DFT results

DFT-PBEsol run on CdIn2GeAs4 [I-42m] finished: bulk modulus = 58 GPa
MACE-MPA-0+D3(BJ) (machine-learned potential) run on triclinic Ag₄YLa₃Te₈ [P1, triclinic] finished: bulk modulus = 40 GPa
DFT-r2SCAN run on purple plague (Al₂Au) [Fm3̄m, cubic], (111) in-plane biaxial strain of -1.5% finished: lowest optical phonon at the zone centre (negative if imaginary) = 233.4 cm⁻¹
DFT-r2SCAN run on orthorhombic YNaSeTe [I2₁2₁2₁, orthorhombic] (remark: without LO-TO splitting) finished: top optical phonon = 226 cm⁻¹
DFT-HSE06 run on hexagonal Al₃Au₂Sr [P6/mmm, hexagonal] finished: density of states within about 0.4 eV of the Fermi level = 0.282 states/eV per atom, highest zone-centre vibration of the computed cell = 358.4 cm⁻¹
LAK run on orthorhombic AlB₂N₃ [Imm2, orthorhombic], -0.5% [010] uniaxial strain finished: volume = 7 Å³ per atom
r2SCAN+SOC run on NbW2MoSi8 [Cmmm] finished: energy of formation = -0.4 eV per atom
DFT-HSE06 run on orthorhombic TaLuN₂O [Pmc2₁, orthorhombic] finished: lowest optical phonon at the zone centre (negative if imaginary) = 75.37 cm⁻¹
MACE-MPA-0 (machine-learned potential) run on hexagonal CoIrTa [P6₃/mmc, hexagonal] finished: volume = 14 Å³ per atom
PBE0-1/3 run on Sc2InYN4 [P2/m] finished: theoretical band gap = 3.2 eV
DFT-HSE06 run on tetragonal MoTa₇ [P4/mmm, tetragonal] finished: energy of formation = 0.0 eV per atom
DFT-r2SCAN run on monoclinic W₃SiGe₅ [C2, monoclinic] finished: highest zone-centre vibration of the computed cell = 352.6 cm⁻¹, energy of mixing from WSi2 and WGe2 in the P6222 structure = 16.55 meV/atom